First-principles data

crystal, case, method, remark, quadrupole coupling C_Q of ¹⁷O [MHz]
"a-InGaZnO₄ (low density, 5.53 g/cc)", "O atom (bonded to 1 Ga and 2 Zn; 3.77 Å from the defect) at an O vacancy holding one H (charge +1; as H on metal; the missing O was bonded to 2 In and 1 Zn; nearest metals In at 2.1 Å, In at 2.1 Å, Zn at 2.7 Å, Zn at 3.6 Å and Zn at 3.6 Å)", LAK on r2SCAN geometries, such values missed their lab check; a learned potential made the glass, 4.74